DFT results

Ba₂₄AgMo₇O₄₈ (No. 2) by r2SCAN meta-GGA → enthalpy of formation -2.68 eV/atom
Zr₂TiN₃ (No. 164) by r2SCAN meta-GGA → enthalpy of formation -1.90 eV/atom
Zr₂Co₁₇ (No. 194) by r2SCAN meta-GGA → largest site-resolved magnetic moment 1.89 μB, net magnetization 1.40 T, abs((N_↑ − N_↓)/(N_↑ + N_↓)) at E_F 52 %, E(lowest non-FM order) − E(FM) 90 meV per magnetic atom
Sc3MgIn4 (I4/mmm) by r2SCAN meta-GGA (remark: the magnetic order is undecided) → magnetic moment 0.12 μB/atom
Zn₃Al₂Te₆ (No. 146), (101̄0) surface plane by r2SCAN meta-GGA (remark: may be polar) → E_surf 0.41 J m-2
CaPd4Ga6 (P-6m2) by r2SCAN meta-GGA → V/N 17.0 Å3/atom
rock-salt europium monoxide by r2SCAN+rVV10 → bulk modulus 110 GPa; vs experimental value: bulk modulus = 110 GPa (298 K)
MnRh₄Ge₂ (No. 166), (011̄5) surface plane by r2SCAN meta-GGA → E_surf 1.74 J m-2
Cu₂HgGeSe₂S₂ (No. 5), Niᵢ center by the study of a defect (r2SCAN, against HSE06's band edges) → E_f(defect) at E_F = (E_V + E_C)/2 for the most favorable chemical potentials 1.58 eV, interstitial E_f at E_F = E_g/2 (elemental chemical potential) 1.05 eV
NiRhSb₆ (No. 12) by r2SCAN+rVV10 → V/N 24.5 Å3/atom
Sn₃Te₄ (No. 166) by r2SCAN+rVV10 → enthalpy of formation -0.25 eV/atom
Mg3CdSe4 (P-43m), As on Se's site by r2SCAN+rVV10, against HSE06's band edges → donor ionisation energy (E_C − E_D) 2.45 eV, acceptor energy level E_A measured from the top of the valence band 1.32 eV, min(E_T − E_V, E_C − E_T) for the deepest defect level 1.32 eV
Pt₅Se₄ (No. 14), (102̄) surface plane by r2SCAN meta-GGA → work function 5.24 eV
stannite-type copper zinc germanium selenide, (001) surface plane by r2SCAN+rVV10 → E_surf 0.53 J m-2
Hf₂Zr₂O (No. 123) by r2SCAN+rVV10 → V/N 18.3 Å3/atom
SrMg₅P₄ (No. 164), Hᵢ center by r2SCAN, against HSE06's band edges → donor ionisation energy (E_C − E_D) 0.87 eV, min(E_T − E_V, E_C − E_T) for the deepest defect level 0.87 eV, acceptor energy level E_A measured from the top of the valence band 1.04 eV, defect formation energy of interstitial hydrogen in the +1 charge state for E_F at the top of the valence band 0.52 eV
beta-NaFeO2-type magnesium tin nitride, Liᵢ center by r2SCAN meta-GGA (remark: may include the filling of a band) → single-atom lithium binding energy in the host -0.81 eV, voltage on addition of one Li atom -0.81 V
Mg₂CdSe₃ (No. 36) by r2SCAN meta-GGA → shear modulus 16 GPa, Young's modulus 44 GPa
Sc₃Ni₂Ir (No. 123), (110) surface plane, no spin by r2SCAN+rVV10 → E_surf 1.84 J m-2
1T-nickel ditelluride (No. 164) by r2SCAN+rVV10 → density ρ 7.68 g cm⁻³, energy above the lowest-energy combination of other phases -22 meV/atom, cohesive energy of the solid 3.55 eV/atom, total DOS at the Fermi energy 0.52 per eV per atom; vs experimental value: density = 7.65 g/cm³ (CdI2 type, powder, pycnometric density, pycnometry)
Ag₂HgSiTe₄ (No. 121), Pd_Ag center by the study of a defect (r2SCAN+rVV10, along one configuration coordinate) → room-temperature spectral width of the acceptor emission 0.18 eV
FeCo (No. 227) by r2SCAN meta-GGA → shear modulus 110 GPa, Young's modulus 279 GPa
kusachiite (copper bismuth oxide) by r2SCAN+U → density ρ 8.57 g cm⁻³, energy above the lowest-energy combination of other phases -29 meV/atom; vs experimental value: density = 8.5 g/cm³ (kusachiite)
LiAgV2O4F4 (P2/c) by r2SCAN+rVV10 → shear modulus 32 GPa, Young's modulus 84 GPa
cesium aluminate (No. 227) by HSE06+D3 → theoretical band gap 6.35 eV
HfMoC₂ (No. 160) by r2SCAN meta-GGA → V/N 11.4 Å3/atom
Sc₂Te₅O₁₃ (No. 2) by HSE06+D3 → theoretical band gap 4.12 eV
rubidium lead bromide (No. 62) by r2SCAN+rVV10 → magnetic moment 0.00 μB/atom
Ag2CuPO4 (P1), (1-10) surface by r2SCAN meta-GGA → E_surf 0.52 J m-2
alpha-quartz germanium dioxide by HSE06 hybrid DFT → theoretical minimum direct energy gap 5.58 eV, theoretical band gap including spin-orbit coupling 5.48 eV, density ρ 4.11 g cm⁻³, energy above the lowest-energy combination of other phases 11 meV/atom; vs experimental value: band gap = 6.6 eV (hexagonal, quartz type), density = 4.2797 g/cm³ (quartz form, X-ray)
CaGeN (No. 129) by r2SCAN+rVV10 → enthalpy of formation -0.84 eV/atom
Ho8PdCu8Pb7 (Fmm2) by r2SCAN meta-GGA → V/N 21.7 Å3/atom